First-principles data

Li$_4$LaMg$_4$Al$_4$ [I4/mmm]
functional: DFT (PBE)
E$_{form}$: -0.17 eV per atom

Si$_2$O$_3$F$_2$ [P321]
functional: DFT (PBE)
E$_{form}$: -2.92 eV per atom

CaMn$_2$PtO$_6$ [Cmmm]
functional: r²SCAN+U
E$_{form}$: -1.96 eV per atom

La$_2$Rh$_4$As$_3$P [P$\bar{4}$m2]
functional: DFT (r2SCAN)
E$_{form}$: -1.11 eV per atom

URuB4 [Cmmm]
functional: DFT (r2SCAN)
E$_{form}$: -0.58 eV per atom

TiH [P-3m1]
functional: DFT (r2SCAN)
E$_{form}$: -0.36 eV per atom

W$_2$CrB$_5$ [Amm2]
functional: DFT (r2SCAN)
E$_{form}$: -0.28 eV per atom

AgCuBr$_2$ [I$\bar{4}$2d]
functional: HSEsol
E$_{form}$: -0.47 eV per atom

CaRh$_2$As$_2$ [I4/mmm]
functional: DFT (r2SCAN)
E$_{form}$: -0.84 eV per atom

RbPbF$_3$ [R3c]
functional: DFT (r2SCAN)
E$_{form}$: -2.69 eV per atom

CaNi(TeO$_3$)$_2$ [C2/c]
functional: r²SCAN+U
E$_{form}$: -1.70 eV per atom

Ga$_2$Zr$_4$TiN$_3$ [R3m]
functional: DFT (PBE)
E$_{form}$: -1.25 eV per atom

alpha-ZrI$_2$
functional: r²SCAN+rVV10
E$_{form}$: -1.05 eV per atom
experiment: ZrI2 (phase not stated): formation enthalpy = -259 kJ/mol (298 K)

MgCrB$_4$ [P6/mmm]
functional: DFT (r2SCAN)
E$_{form}$: -0.27 eV per atom

CsMn$_3$O$_6$ [Cm]
functional: DFT (r2SCAN)
E$_{form}$: -2.08 eV per atom

H$_4$P$_2$O$_2$ [P2$_1$]
functional: r²SCAN+D4
E$_{form}$: -0.69 eV per atom